Calculated properties

Compound & Space group & Method & Result \\
\hline
Fe$_{2}$Cr$_{3}$O$_{12}$ & R32 & r²SCAN+U & largest atomic moment 3.98 μB; magnetisation 0.00 T; lead of parallel spins over the best other order -4 meV per magnetic atom \\
Fe$_{2}$(PO$_{4}$)F$_{3}$ & C2 & PBE & largest atomic moment 3.54 μB; magnetisation 0.00 T; lead of parallel spins over the best other order -80 meV per magnetic atom \\
FeZr(BO$_{3}$)$_{2}$ & R$\bar{3}$ & PBE & largest atomic moment 3.39 μB; magnetisation 0.00 T; lead of parallel spins over the best other order -2 meV per magnetic atom \\
MnHfN$_{2}$ & P2/c & r²SCAN & largest atomic moment 4.08 μB; magnetisation 0.00 T; lead of parallel spins over the best other order -87 meV per magnetic atom \\
Hf$_{5}$FeTe$_{2}$ & I4/mcm & r²SCAN+rVV10 & largest atomic moment 2.55 μB; magnetisation 0.17 T; size of the spin polarisation at Fermi level 4 %; lead of parallel spins over the best other order 29 meV per magnetic atom \\
Fr$_{2}$MnTeO$_{6}$ & P$\bar{3}$m1 & r²SCAN+U & largest atomic moment 2.74 μB; magnetisation 0.00 T; lead of parallel spins over the best other order -7 meV per magnetic atom \\
CsLaIrO$_{6}$ & P312 & r²SCAN & largest atomic moment 0.38 μB; magnetisation 0.00 T; lead of parallel spins over the best other order -1 meV per magnetic atom \\
FeO(SeO$_{4}$) & P4/n & r²SCAN+U & largest atomic moment 3.61 μB; magnetisation 0.00 T; size of the spin polarisation at Fermi level 0.0 %; lead of parallel spins over the best other order -14 meV per magnetic atom \\